Computed values

According to MACE-MPA-0 (machine-learned potential), tetragonal TaCo3Al2 in P4/mmm has a V/N of 12.5 A^3/atom.
At the r²SCAN+D3(BJ) level, monoclinic Ti3TeSe2 in C2/m shows a V/N of 19.8 A^3/atom.
At the SevenNet-l3i5 (machine-learned potential) level, SrPb5Te6 in P-31m shows a V/N of 36.0 A^3/atom.
According to r²SCAN+D3(BJ), orthorhombic Mo3ZrS6Te2 in Imm2 has a V/N of 20.8 A^3/atom.
At the r²SCAN level, orthorhombic Mg3Zr3Sc in Cmcm shows a V/N of 23.1 A^3/atom.
At the MACE-MPA-0 (machine-learned potential) level, BaSrZrMnO6 in F-43m (remark: not the ground state) shows a V/N of 13.3 A^3/atom.
At the GGA-PBEsol level, orthorhombic Co2HfSi2 in Fmmm (remark: doubtful: it relaxed to a cell whose proportions differ from the given one's by over 8%) shows a V/N of 13.0 A^3/atom.
According to r²SCAN, Sn3SiGe in Imma has a V/N of 29.3 A^3/atom.